| Crystal | Symmetry | System | Theory | Remark | Result |
|---|---|---|---|---|---|
| hexagonal SrCdOSe | P6₃mc | - | DFT-PBEsol | without LO-TO splitting | top optical phonon 517 cm-1 |
| orthorhombic IrSi | - | - | DFT-HSE06 | - | density of states within about 0.4 eV of the Fermi level 0.278 states/eV per atom |
| trigonal Hf₃SnSe₅Te₃ | P3m1 | - | DFT (LDA) | - | density of states within about 0.4 eV of the Fermi level 0.240 states/eV per atom |
| cubic ruthenium nickel silicide RuNi₃Si₈ | Pm-3m | +2.4% biaxial strain in the (001) plane, other dimensions held | DFT-HSE06 | - | computed band gap 0.00 eV |